With r2SCAN+rVV10, we obtain for BCl3 adsorbate on a hydroxylated monoclinic HfO2(001) surface with a bridging OH coverage of 7.6 per nm² (coverage 0.95 per nm², intact) a minimum Cl-Hf distance between adsorbate Cl and surface Hf of 2.73 Å, a minimum B-O distance between adsorbate B and surface O of 1.41 Å, a minimum H-bond length, surface O-H···Cl (H···acceptor distance) of 2.05 Å and a largest Δd(B-Cl) on adsorption of 0.226 Å.